First-principles data

r2SCAN+rVV10 predicts that the reaction O-H* + Mo(MeCp)(CO)2(NO) → O-Mo(CO)2(NO)* + MeCpH (Mo(MeCp)(CO)2(NO) = dicarbonyl(methylcyclopentadienyl)(nitrosyl)molybdenum) at a full inhibitor layer of bis(dimethylamino)dimethylsilane (bound by SiMe2(NMe2)2 + H* → SiC4H12N* + C2H7N; 1.8 per nm²), less one molecule per cell, on a-Al<sub>2</sub>O<sub>3</sub> (7.2 OH/nm²) (supercell area of 1.11 nm²) (remark: one patch of a glass that a learned potential made; the slab has a lower form) has a reacting H–C bond distance at the saddle point of 1.24 angstrom, a reacting Mo–O bond distance at the saddle point of 2.06 angstrom, a reacting O–H bond distance at the saddle point of 1.42 angstrom, a d(Mo–C)_TS, shortest of 5 reacting pairs of 2.46 angstrom and a d(Mo–C)_TS, longest of 5 reacting pairs of 3.13 angstrom.
r2SCAN+rVV10 predicts that the reaction O-H* + Ru(chd)(CO)3 → O-Ru(CO)3(chd·H)* (Ru(chd)(CO)3 = tricarbonyl(1,3-cyclohexadiene)ruthenium) at a full inhibitor layer of butylphosphonic acid (bound by BuPO3H2 + OH* → PC4H10O3* + H2O; 0.7 per nm²) on methylated amorphous SiO<sub>2</sub> with 2.8 × 10¹⁴ Si-CH<sub>3</sub>/cm² and 1.4 × 10¹⁴ OH/cm² (SiOCH model) (supercell area of 1.45 nm²) (remark: an unconfirmed saddle; one patch of a glass that a learned potential made; the slab may have a lower form) has a reacting H–C bond distance at the saddle point of 1.21 angstrom, a reacting Ru–O bond distance at the saddle point of 2.84 angstrom, a reacting O–H bond distance at the saddle point of 1.62 angstrom and a reacting Ru–C bond distance at the saddle point of 2.27 angstrom.
r2SCAN+rVV10 predicts that the reaction O-H* + HfCp2Me2 → O-Hf(C5H5)Me2* + CpH (HfCp2Me2 = bis(cyclopentadienyl)dimethylhafnium) at a full inhibitor layer of aniline (bound by aniline + OH* → C6H6N* + H2O; 4.2 per nm²), less one molecule per cell, on amorphous HfO2 with 6.7 OH per nm² (1.19 nm² cell) (remark: a surface atom is drawn up, over an unknown barrier; an unconfirmed saddle; one patch of a glass that a learned potential made) has a reacting H–C bond distance at the saddle point of 1.36 angstrom, a reacting Hf–O bond distance at the saddle point of 2.11 angstrom, a reacting O–H bond distance at the saddle point of 1.29 angstrom, a d(Hf–C)_TS, shortest of 5 reacting pairs of 2.89 angstrom and a d(Hf–C)_TS, longest of 5 reacting pairs of 3.92 angstrom.
r2SCAN+rVV10 predicts that the reaction N-H* + Ru(EtCp)2 → N-Ru(EtCp)* + EtCpH (Ru(EtCp)2 = bis(ethylcyclopentadienyl)ruthenium) at a full inhibitor layer of butanoic acid (bound by nPrCOOH + NH2* → C4H7O2* + NH3; 4.3 per nm²), less one molecule per cell, on a-Si<sub>3</sub>N<sub>4</sub> with 4.3 NH<sub>2</sub>/nm² and 4.3 NH/nm² (supercell area of 1.16 nm²) (remark: an unconfirmed saddle; one patch of a glass that a learned potential made; the slab has a lower form) has a reacting H–C bond distance at the saddle point of 1.37 angstrom, a reacting Ru–N bond distance at the saddle point of 2.17 angstrom, a reacting N–H bond distance at the saddle point of 1.43 angstrom, a d(Ru–C)_TS, shortest of 5 reacting pairs of 2.50 angstrom and a d(Ru–C)_TS, longest of 5 reacting pairs of 3.85 angstrom.